According to transition-state theory on r²SCAN+rVV10, the reaction Si(OH)(OtBu)3 → C12H27O4Si* + H* (by O-H scission, opening one of the surface's Si-O bonds; Si(OH)(OtBu)3 = tris(tert-butoxy)(hydroxy)silane) on a-SiO2 (4.1 OH/nm²) (1.45 nm² supercell, gas pressure 10 Pa) (remark: this method missed its lab check on sticking probabilities; one patch of a glass that a learned potential made; the slab has a lower form) has an Arrhenius activation energy E_a with the adsorbed state as initial state, T = 250 °C of 1.19 eV, a log10(A / s⁻¹) for the reaction from the adsorbed state at 250 °C of 12.6, a log10 of the first-order rate constant for reaction of the adsorbed species, in s⁻¹, at 250 °C of 1.1, a log10(k_rev/s⁻¹) at 250 °C of 1.4 and a log10 of the site-normalized forward reaction rate in s⁻¹ at 250 °C, treating the reaction as irreversible of -0.6.